formula, case, functional, remark, "log10 of the site-normalised net rate (s⁻¹) at 150 °C, parallel reactions not considered", "log10 of the site-normalised net rate (s⁻¹) at 250 °C, parallel reactions not considered", "log10 of the site-normalised net rate (s⁻¹) at 350 °C, parallel reactions not considered"
amorphous SiO2 with 4.1 OH per 100 Å² of surface, "reaction [C5H13O2Si]* + Ru(tmm)(CO)3 → [C5H13O2Si]Ru(tmm)(CO)2* + CO (Ru(tmm)(CO)3 = tricarbonyl(trimethylenemethane)ruthenium) at a full inhibitor layer of trimethoxy(propyl)silane (bound by Si(nPr)(OMe)3 + H* → SiC5H13O2* + CH4O; 2.8 per nm²), 10 Pa gas pressure, 1.45 nm² cell", transition-state theory on ωB97M-V//r²SCAN+rVV10, not checked against measurements; an unconfirmed saddle; one patch of a glass that a learned potential made; the separated products may be too high; the slab has a lower form; with estimated vibrations, -14.6, -12.1, -10.4
bare Cu(111), "reaction Hf(NMe2)4 → C8H23HfN4* + H* (by C-H scission; Hf(NMe2)4 = tetrakis(dimethylamido)hafnium) at a full inhibitor layer of butanethiol (bound by BuSH → C4H9S* + ½ H2; 6.1 per nm²), 1.48 nm² cell, gas at 10 Pa", transition-state theory on r²SCAN+rVV10, "not checked against measurements; a surface atom is drawn up, over an unknown barrier; from a constrained structure, not a true saddle; the final products' energy is unknown; with estimated vibrations", -47.0, -39.0, -33.6
clean (0001) facet of Ru, "reaction HfCl4 → HfCl3* + Cl* at a full inhibitor layer of C6H6 (bound by C6H6 → C6H6*; 2.5 per nm²), 10 Pa gas pressure, 1.57 nm² cell", transition-state theory on rev-vdW-DF2//r²SCAN+rVV10, "not checked against measurements; the inhibitors move aside, over an unknown barrier; the product can fall back, so it assumes a further step that takes 1 s; with estimated vibrations", -13.7, -13.6, -13.5
amorphous Al2O3 with 7.2 OH per 100 Å² of surface, "reaction O-H* + Hf(NMe2)4 → O-Hf(NMe2)3* + HNMe2 (Hf(NMe2)4 = tetrakis(dimethylamido)hafnium) at a full inhibitor layer of ethanol (bound by EtOH + OH* → C2H5O* + H2O; 5.4 per nm²), 10 Pa gas pressure, 1.11 nm² cell", transition-state theory on HSE06-D3(BJ)//r²SCAN+rVV10, "not checked against measurements; a surface atom is drawn up, over an unknown barrier; from a constrained structure, not a true saddle; one patch of a glass that a learned potential made; the slab has a lower form; the top may be a constrained point on the way into the layer; with estimated vibrations", -15.2, -13.4, -12.1